r²SCAN+rVV10 gives Fr2U3S8 (C2/m, monoclinic) an average Fr Bader charge of 0.86 e, an average U Bader charge of 2.17 e and an average S Bader charge of -1.03 e. r²SCAN+rVV10 gives Ac3AuSiS7 (P6_3, hexagonal) an average Au Bader charge of -0.01 e, an average Ac Bader charge of 2.09 e, an average Si Bader charge of 2.70 e and an average S Bader charge of -1.28 e. r2SCAN gives KHgScF6 (P-31c) an average K Bader charge of 0.92 e, an average Hg Bader charge of 1.34 e, an average Sc Bader charge of 2.24 e and an average F Bader charge of -0.75 e. r2SCAN gives YZrSbO6 (P-31c) an average Y Bader charge of 2.35 e, an average Zr Bader charge of 2.68 e, an average Sb Bader charge of 3.06 e and an average O Bader charge of -1.35 e. r2SCAN gives BaIn(AsO4)2 (C2/m, monoclinic) an average Ba Bader charge of 1.71 e, an average In Bader charge of 2.09 e, an average As Bader charge of 2.82 e and an average O Bader charge of -1.18 e. r2SCAN gives Rh4Pt5Cu (P4/mmm) an average Rh Bader charge of 0.21 e, an average Pt Bader charge of -0.24 e and an average Cu Bader charge of 0.38 e. r²SCAN+rVV10 gives Ca2LaRu (Cmcm, orthorhombic) an average Ca Bader charge of 1.09 e, an average La Bader charge of 0.34 e and an average Ru Bader charge of -2.45 e. r²SCAN+rVV10 predicts that MnTl2SnPo4 (I-42m, tetragonal) has an average Mn Bader charge of 0.85 e, an average Tl Bader charge of 0.41 e, an average Sn Bader charge of 0.53 e and an average Po Bader charge of -0.55 e. r2SCAN predicts that Ni15PtZn4 (P4/mmm, tetragonal) has an average Ni Bader charge of -0.04 e, an average Pt Bader charge of -0.64 e and an average Zn Bader charge of 0.31 e. r2SCAN predicts that ZrPd5In4 (P4/mmm) has an average Zr Bader charge of 1.72 e, an average Pd Bader charge of -0.78 e and an average In Bader charge of 0.55 e. r²SCAN+rVV10 predicts that FrMgSb (P4/nmm) has an average Fr Bader charge of 0.68 e, an average Mg Bader charge of 1.54 e and an average Sb Bader charge of -2.21 e. r²SCAN+U predicts that Ti2NbO6 (P-31m, trigonal) has an average Ti Bader charge of 2.24 e, an average Nb Bader charge of 2.92 e and an average O Bader charge of -1.23 e.